r²SCAN predicts that the (100) surface plane of Ca$_{2}$LaAu$_{2}$ in P4/mbm (film thickness 11.8 Å) (remark: doubtful) has a DOS within ~0.2 eV of E$_{F}$ of 0.721 states/eV per atom. r2SCAN+D3(BJ)-ATM+SOC predicts that Pt$_{2}$AuZn$_{7}$ in P3m1 has a DOS within ~0.2 eV of E$_{F}$ of 0.283 states/eV per atom. LDA predicts that the (110) surface plane of CaRhZn in Pnma (film thickness 11.1 Å) has a DOS within ~0.2 eV of E$_{F}$ of 0.457 states/eV per atom. r2SCAN+rVV10 gives the (100) surface plane of Ta$_{4}$Cr in I4/m (film thickness 7.2 Å) a DOS within ~0.2 eV of E$_{F}$ of 1.045 states/eV per atom. LDA gives Ni$_{5}$Zn$_{2}$As in I4/mmm a DOS within ~0.2 eV of E$_{F}$ of 0.779 states/eV per atom. mBEEF gives Sc2Pt4AlSi in Amm2 a DOS within ~0.2 eV of E$_{F}$ of 0.313 states/eV per atom. GGA-PBEsol gives SrAg$_{2}$Zn in R3m a DOS within ~0.2 eV of E$_{F}$ of 0.424 states/eV per atom, an avg. Fermi velocity v$_{F}$ of 7.654 10⁵ m/s, a G$_{H}$ of 16.68 GPa, a Hill Young's modulus E$_{H}$ of 44.63 GPa, a C$_{11}$ of 94.65 GPa and a C$_{12}$ of 49.92 GPa. optB86b-vdW predicts that the (001) surface plane of Ir$_{2}$Si in Pnma (film thickness 15.3 Å) has a DOS within ~0.2 eV of E$_{F}$ of 0.560 states/eV per atom. r2SCAN+rVV10 predicts that the (101) surface plane of Rh$_{4}$Ni in I4/mmm (film thickness 7.9 Å) has a DOS within ~0.2 eV of E$_{F}$ of 1.688 states/eV per atom. r²SCAN gives the (10$\bar{1}$1) surface plane of Nb$_{2}$W$_{5}$ in R$\bar{3}$m (film thickness 7.6 Å) a DOS within ~0.2 eV of E$_{F}$ of 0.813 states/eV per atom. HSE06 gives the (10-10) surface of V2W7 in P-3m1 (7.6 Å film) a DOS within ~0.2 eV of E$_{F}$ of 0.529 states/eV per atom. GGA-PBEsol predicts that the (001) surface plane of PtNi$_{3}$Si$_{4}$ in P2$_{1}$/m (film thickness 11.3 Å) has a DOS within ~0.2 eV of E$_{F}$ of 0.335 states/eV per atom. HSE06 predicts that the (100) surface plane of Mg$_{7}$Sn in I4/mmm (film thickness 8.9 Å) (remark: doubtful) has a DOS within ~0.2 eV of E$_{F}$ of 0.360 states/eV per atom. GGA-PBEsol gives the (11$\bar{2}$0) surface plane of Pd$_{3}$Ge$_{4}$ in R$\bar{3}$m (film thickness 3.9 Å) (remark: doubtful) a DOS within ~0.2 eV of E$_{F}$ of 0.510 states/eV per atom. LDA predicts that the (010) surface plane of Y$_{6}$C$_{2}$NTe$_{3}$ in C2/m (film thickness 11.3 Å) has a DOS within ~0.2 eV of E$_{F}$ of 0.395 states/eV per atom. mBEEF predicts that the (001) surface plane of SrRhAs in P2$_{1}$3 (film thickness 9.7 Å) has a DOS within ~0.2 eV of E$_{F}$ of 0.472 states/eV per atom. BLYP gives the (001) surface plane of ScHf$_{4}$N$_{4}$ in I4/m (film thickness 6.7 Å) a DOS within ~0.2 eV of E$_{F}$ of 0.445 states/eV per atom. vdW-DF3-opt2 predicts that the (110) surface of La4GeP2 in Cmcm (8.1 Å film) has a DOS within ~0.2 eV of E$_{F}$ of 0.851 states/eV per atom. GGA-PBEsol predicts that the (100) surface plane of UPS in P4/nmm (film thickness 11.1 Å) has a DOS within ~0.2 eV of E$_{F}$ of 1.766 states/eV per atom, a spin polarization around the Fermi energy of 81.16 % and a highest spin magnetic moment among all atomic sites of 1.821 μB. GGA-PBEsol gives the (001) surface of TmMnO3 in Pnma (5.2 Å film) a DOS within ~0.2 eV of E$_{F}$ of 2.011 states/eV per atom and a spin polarization around the Fermi energy of -52.08 %. r2SCAN+SOC predicts that PdCuSn$_{2}$ in P$\bar{3}$m1 has a DOS within ~0.2 eV of E$_{F}$ of 0.316 states/eV per atom and an avg. Fermi velocity v$_{F}$ of 10.51 10⁵ m/s. mBEEF predicts that MgYAuCu in F$\bar{4}$3m has a DOS within ~0.2 eV of E$_{F}$ of 0.589 states/eV per atom and an avg. Fermi velocity v$_{F}$ of 6.188 10⁵ m/s. LDA gives RuNi$_{2}$Cu$_{2}$ in R$\bar{3}$m a DOS within ~0.2 eV of E$_{F}$ of 0.881 states/eV per atom. GGA-PBEsol gives the (110) surface plane of Co$_{2}$ZnSi in P4/mmm (film thickness 11.4 Å) a DOS within ~0.2 eV of E$_{F}$ of 0.737 states/eV per atom. r²SCAN gives the (010) surface plane of Sr$_{2}$CaAu in Pnma (film thickness 10.3 Å) a DOS within ~0.2 eV of E$_{F}$ of 0.874 states/eV per atom. LDA gives the (001) surface plane of ScFe$_{4}$Si$_{2}$ in P4$_{2}$/mnm (film thickness 9.3 Å) a DOS within ~0.2 eV of E$_{F}$ of 0.968 states/eV per atom, a spin polarization around the Fermi energy of 6.33 % and a highest spin magnetic moment among all atomic sites of 1.803 μB. GGA-PBEsol gives the (010) surface plane of TaWSi in Ima2 (film thickness 12.0 Å) a DOS within ~0.2 eV of E$_{F}$ of 0.735 states/eV per atom. vdW-DF3-opt1 gives Hf$_{4}$AlC$_{2}$Se in P$\bar{6}$m2 a DOS within ~0.2 eV of E$_{F}$ of 0.201 states/eV per atom. r2SCAN+SOC gives the (110) surface of Ca2LaCu in P4mm (10.2 Å film) a DOS within ~0.2 eV of E$_{F}$ of 1.048 states/eV per atom. HSE06 gives the (11-20) surface of Ru3PtAl4 in R-3m (10.5 Å film) a DOS within ~0.2 eV of E$_{F}$ of 0.240 states/eV per atom. r²SCAN gives the (10-10) surface of BaIrO3 in P63mc (9.9 Å film) a DOS within ~0.2 eV of E$_{F}$ of 0.415 states/eV per atom. vdW-DF-C09 gives the (100) surface plane of ScNi$_{2}$Ge$_{2}$ in I4/mmm (film thickness 7.7 Å) a DOS within ~0.2 eV of E$_{F}$ of 0.780 states/eV per atom.